| Crystal | Case | Functional | Remark | Length of the N–H bond [Å] | Length of the N–C bond [Å] | H-to-acceptor distance in the hydrogen bond received from oxygen [Å] | d(H···O) of the donated H-bond [Å] | Δz above the uppermost heavy atom of the adsorbate-free surface [Å] |
|---|---|---|---|---|---|---|---|---|
| hydroxylated α-cristobalite SiO2(101) (single silanols, 4.9 OH/nm²) | N atom (in a molecule with no bond to the surface; bonded to H and 2 C; accepting an H bond from O, donating an H bond to O) of intact adsorbed HNEtMe, coverage 0.61 × 10¹⁴ cm⁻² | r²SCAN+rVV10 | at best metastable, as a reacted form is lower | 1.02 | 1.47 | 1.43 | 2.26 | 1.6 |